Simulation summary

SiC (polytype 4H, P63mc) with 7.6×10²⁰ cm⁻³ of Mg impurities at 1.56% occupancy of the Si sublattice, neutral dopants periodically arranged on quasi-cubic sites (4 C neighbors, symmetry 3m), undoped lattice constants from r2SCAN, SOC omitted
functional: HSE06 on r2SCAN geometries
remark: not checked against measurements; another form is close in energy, and other methods may prefer it
calculated ⟨EIB⟩ − EV of the lowest minority-spin gap impurity band: 0.40 eV
calculated E_min(IB, minority spin) − E_VBM for the lowest in-gap impurity band: 0.37 eV
calculated upper edge of the lowest minority-spin in-gap impurity band above the VBM: 0.63 eV
occupancy of the lowest minority-spin impurity band in the band gap: 95 %
localization on Mg of the lowest minority-spin impurity band in the gap: 6 %
projected weight on the magnesium dopant's neighbours of the lowest minority-spin impurity band in the band gap: 49 %

InGaZnO4 (R3m) with Se on 11.1% of the Ga sites (1.4×10²¹ cm⁻³), crystal with Ga and Zn in separate layers, periodic array of neutral dopants, at the undoped r2SCAN lattice, site symmetry m, no spin-orbit coupling
functional: TASK on r2SCAN geometries
remark: not checked against measurements; another form is close in energy, and other methods may prefer it
calculated ⟨EIB⟩ − EV of the lowest minority-spin gap impurity band: 0.16 eV
calculated E_min(IB, minority spin) − E_VBM for the lowest in-gap impurity band: 0.03 eV
calculated upper edge of the lowest minority-spin in-gap impurity band above the VBM: 0.20 eV
occupancy of the lowest minority-spin impurity band in the band gap: 100 %
localization on Se of the lowest minority-spin impurity band in the gap: 15 %
projected weight on the selenium dopant's neighbours of the lowest minority-spin impurity band in the band gap: 54 %

4H-SiC (P63mc) with In on 0.781% of the C sites (3.8×10²⁰ cm⁻³), periodic array of neutral dopants, site beside 4 Si (hexagonal), at the undoped r2SCAN lattice, site symmetry 3m, no spin-orbit coupling
functional: TASK on r2SCAN geometries
remark: not checked against measurements; another form is close in energy, and other methods may prefer it
calculated ⟨EIB⟩ − EV of the lowest minority-spin gap impurity band: 1.24 eV
calculated E_min(IB, minority spin) − E_VBM for the lowest in-gap impurity band: 1.21 eV
calculated upper edge of the lowest minority-spin in-gap impurity band above the VBM: 1.26 eV
occupancy of the lowest minority-spin impurity band in the band gap: 100 %
localization on In of the lowest minority-spin impurity band in the gap: 31 %
projected weight on the indium dopant's neighbours of the lowest minority-spin impurity band in the band gap: 26 %

3C-SiC (F-43m) with Zn on 6.25% of the C sites (3.0×10²¹ cm⁻³), periodic array of neutral dopants, at the undoped r2SCAN lattice, no spin-orbit coupling
functional: LAK on r2SCAN geometries
remark: not checked against measurements; the valence band edge is ill-defined
calculated ⟨EIB⟩ − EV of the lowest minority-spin gap impurity band: 1.75 eV
calculated E_min(IB, minority spin) − E_VBM for the lowest in-gap impurity band: 1.57 eV
calculated upper edge of the lowest minority-spin in-gap impurity band above the VBM: 2.19 eV
occupancy of the lowest minority-spin impurity band in the band gap: 84 %
localization on Zn of the lowest minority-spin impurity band in the gap: 28 %
projected weight on the zinc dopant's neighbours of the lowest minority-spin impurity band in the band gap: 32 %